- TiVO4 (#2), N-for-O substitution (site 3 of 4), 1 in 24: DFT-r2SCAN net spin moment of the cell 5 μB, largest spin moment on one atom 0.765 μB
- 3R-copper aluminum oxide, Ag-for-Al substitution, 1 in 16: DFT-r2SCAN net spin moment of the cell 2 μB, largest spin moment on one atom 0.604 μB
- ordered Sc0.5In0.5N (#99), neutral In vacancy (site 1 of 3), 48-atom cell: DFT-r2SCAN (remark: doubtful: the moment doesn't fit the electron count, so bands are partly filled on this k-mesh) net spin moment of the cell 1.921 μB, largest spin moment on one atom 0.212 μB
- ilmenite-type zinc metasilicate, Ru-for-Si substitution, 1 in 8: PBEsol+SOC net spin moment of the cell 1.985 μB, largest spin moment on one atom 1.373 μB, largest orbital moment on one atom, in size 0.031 μB
- Y3TaO7 (#63), Mo-for-Ta substitution, 1 in 4: HLE16 net spin moment of the cell 0.999 μB, largest spin moment on one atom 1.012 μB
- BeSe (P4/nmm), Sb substituting for Se, 1 in 16: rVV10 (remark: doubtful: the moment doesn't fit the electron count, so bands are partly filled on this k-mesh) net spin moment of the cell 0.555 μB, largest spin moment on one atom 0.096 μB
- MgCo2V2O8 (#12), Sn-for-vanadium substitution, 1 in 4: r2SCAN+rVV10 net spin moment of the cell 13 μB, largest spin moment on one atom 2.806 μB
- NiGaAlO4 (#74), In-for-Ga substitution, 1 in 4: DFT-r2SCAN (remark: not the ground state) net spin moment of the cell 8 μB, largest spin moment on one atom 1.660 μB
- Al2Se5 (#12), neutral Al vacancy, 42-atom cell: r2SCAN+D3(BJ) (remark: doubtful: the moment doesn't fit the electron count, so bands are partly filled on this k-mesh) net spin moment of the cell 0.745 μB, largest spin moment on one atom 0.079 μB
- stannite Cu2HgGeS4 (#121), Mo-for-Hg substitution, 1 in 4: DFT (LDA) (remark: doubtful: the moment doesn't fit the electron count, so bands are partly filled on this k-mesh) net spin moment of the cell 0.505 μB, largest spin moment on one atom 0.300 μB
- In4S3Se3 (Cm), neutral In vacancy (site 4 of 4), 30-atom cell: r2SCAN+D4 net spin moment of the cell 1 μB, largest spin moment on one atom 0.402 μB
- silver zinc tin sulfide (Ag2ZnSnS4) (#121), Mn-for-Sn substitution, 1 in 4: SOGGA net spin moment of the cell 3.001 μB, largest spin moment on one atom 3.036 μB